Calculated properties

## AlNdGe (space group I4₁md)
SCAN results
longitudinal sound speed: 5.14 km/s
v_T: 3.08 km/s
characteristic Debye temperature Θ: 361 K